Simulation summary

1. Ni2InF8 (space group C2/m): LDA (remark: not the ground state) electronic DOS in a window of about ±0.4 eV centered on the Fermi energy 0.682 states/eV per atom, DOS spin polarization near EF -15.24 %, largest single-site spin moment (m_max) 1.103 μB
2. Au1 Cu2 (space group No. 12): r²SCAN electronic DOS in a window of about ±0.4 eV centered on the Fermi energy 0.287 states/eV per atom
3. CaTi2Se5 (space group C2): r²SCAN electronic DOS in a window of about ±0.4 eV centered on the Fermi energy 0.176 states/eV per atom
4. Ag1 Al5 (space group No. 12): r2SCAN+rVV10 electronic DOS in a window of about ±0.4 eV centered on the Fermi energy 0.356 states/eV per atom
5. VHfTaO6 (space group P42nm): GGA-PBEsol electronic DOS in a window of about ±0.4 eV centered on the Fermi energy 0.374 states/eV per atom, DOS spin polarization near EF 99.81 %, largest single-site spin moment (m_max) 1.526 μB
6. As1 Ga3 N2 (space group No. 156), under biaxial strain of -1% in the (10-10) plane: AM05 electronic DOS in a window of about ±0.4 eV centered on the Fermi energy 0.088 states/eV per atom
7. Pd8 S1 Te1 (space group No. 81): mBEEF electronic DOS in a window of about ±0.4 eV centered on the Fermi energy 0.502 states/eV per atom
8. Pd2 Pt1 Se6 (space group No. 148): HSE electronic DOS in a window of about ±0.4 eV centered on the Fermi energy 0.269 states/eV per atom
9. AuAgSn4 (space group P4/mmm): HISS electronic DOS in a window of about ±0.4 eV centered on the Fermi energy 0.386 states/eV per atom
10. Bi2Rh (space group C2/m): r2SCAN+D3(BJ)-ATM (remark: doubtful) electronic DOS in a window of about ±0.4 eV centered on the Fermi energy 0.684 states/eV per atom
11. Cu2SO (space group Fmmm): GGA-PBEsol electronic DOS in a window of about ±0.4 eV centered on the Fermi energy 0.463 states/eV per atom, largest normal-mode wavenumber at the simulation cell's Brillouin-zone center 444.4 cm-1
12. Cd4 S2 Se1 Te1 (space group No. 119): r²SCAN electronic DOS in a window of about ±0.4 eV centered on the Fermi energy 0.204 states/eV per atom, largest normal-mode wavenumber at the simulation cell's Brillouin-zone center 254.4 cm-1
13. Ca3 Cu2 Fe1 O6 (space group No. 12): PBEsol+SOC electronic DOS in a window of about ±0.4 eV centered on the Fermi energy 0.223 states/eV per atom, largest single-site spin moment (m_max) 2.684 μB, maximum absolute m_orb over all atomic sites 0.062 μB
14. As1 Bi1 La3 Sb1 (space group No. 15), under an applied pressure of 1 GPa: r²SCAN electronic DOS in a window of about ±0.4 eV centered on the Fermi energy 0.126 states/eV per atom
15. W3S8O (space group Cmmm), at 8 GPa: GGA-PBEsol electronic DOS in a window of about ±0.4 eV centered on the Fermi energy 0.525 states/eV per atom
16. Co3 La2 Ni1 (space group No. 166): r²SCAN (remark: doubtful: it relaxed to a cell whose proportions differ from the given one's by over 8%) electronic DOS in a window of about ±0.4 eV centered on the Fermi energy 0.615 states/eV per atom, DOS spin polarization near EF -22.52 %, VRH shear modulus G 29.82 GPa, modulus of elasticity (Hill average) 80.21 GPa, elastic tensor component C11 155.4 GPa, elastic tensor component C12 93.70 GPa
17. Ca1 Ir1 La1 Ru1 Sn2 (space group No. 25): HSE electronic DOS in a window of about ±0.4 eV centered on the Fermi energy 0.441 states/eV per atom, largest normal-mode wavenumber at the simulation cell's Brillouin-zone center 213.2 cm-1
18. MgSc2In3 (space group P2/m): HSE electronic DOS in a window of about ±0.4 eV centered on the Fermi energy 0.490 states/eV per atom
19. Hf1 S2 Se2 Sn1 (space group No. 2): r²SCAN electronic DOS in a window of about ±0.4 eV centered on the Fermi energy 0.135 states/eV per atom
20. LaHgHfP3 (space group P21/m): r2SCAN-L electronic DOS in a window of about ±0.4 eV centered on the Fermi energy 0.192 states/eV per atom
21. Ag1 Ga1 Hf1 (space group No. 38): HSE03 electronic DOS in a window of about ±0.4 eV centered on the Fermi energy 0.455 states/eV per atom
22. Al2 Co1 Ni2 Rh3 (space group No. 69): AM05+SOC electronic DOS in a window of about ±0.4 eV centered on the Fermi energy 1.105 states/eV per atom, largest single-site spin moment (m_max) 1.230 μB, maximum absolute m_orb over all atomic sites 0.051 μB
23. Ag2 Ge1 Hg1 S3 Te1 (space group No. 8): GGA-PBEsol electronic DOS in a window of about ±0.4 eV centered on the Fermi energy 0.109 states/eV per atom, largest normal-mode wavenumber at the simulation cell's Brillouin-zone center 359.5 cm-1, Ag2HgGeS4–Ag2HgGeTe4 mixing energy (I-42m endmembers as reference) 12.54 meV atom⁻¹
24. Ag4 La1 (space group No. 139): r²SCAN electronic DOS in a window of about ±0.4 eV centered on the Fermi energy 0.420 states/eV per atom, largest normal-mode wavenumber at the simulation cell's Brillouin-zone center 193.5 cm-1
25. Ag2 Mg1 Si2 Sr1 (space group No. 12): GGA-PBEsol electronic DOS in a window of about ±0.4 eV centered on the Fermi energy 0.399 states/eV per atom
26. Hf1 Nb3 Pd3 Ti3 Zr2 (space group No. 35): optPBE-vdW electronic DOS in a window of about ±0.4 eV centered on the Fermi energy 1.006 states/eV per atom, HfTiNbPd–ZrTiNbPd mixing energy (P4mm endmembers as reference) 0.311 meV atom⁻¹
27. Co1 Mn4 Pd1 V6 (space group No. 139): BLYP (remark: doubtful) electronic DOS in a window of about ±0.4 eV centered on the Fermi energy 1.213 states/eV per atom, DOS spin polarization near EF 9.01 %, largest single-site spin moment (m_max) 1.219 μB
28. HfTa3Pd2Sb6 (space group Fmm2): r2SCAN+SOC electronic DOS in a window of about ±0.4 eV centered on the Fermi energy 0.551 states/eV per atom, Ta2PdSb3–Hf2PdSb3 mixing energy (P-4m2 endmembers as reference) 7.117 meV atom⁻¹
29. Ge1 Pt1 Si1 (space group No. 31): r²SCAN electronic DOS in a window of about ±0.4 eV centered on the Fermi energy 0.343 states/eV per atom, largest normal-mode wavenumber at the simulation cell's Brillouin-zone center 391.4 cm-1, PtGe2–PtSi2 mixing energy (Pnnm endmembers as reference) -5.178 meV atom⁻¹
30. PdPtAuCu2 (space group Cm): LDA electronic DOS in a window of about ±0.4 eV centered on the Fermi energy 0.598 states/eV per atom
31. Ag1 Rb1 Se1 Te2 (space group No. 15): WC electronic DOS in a window of about ±0.4 eV centered on the Fermi energy 0.272 states/eV per atom
32. Nb4Ni4SiGe3 (space group I4mm), +0.75% uniaxial strain along [110]: GGA-PBEsol electronic DOS in a window of about ±0.4 eV centered on the Fermi energy 0.719 states/eV per atom, strain energy Es 0.468 meV atom⁻¹, applied uniaxial stress (σ > 0 for tension) 1.294 GPa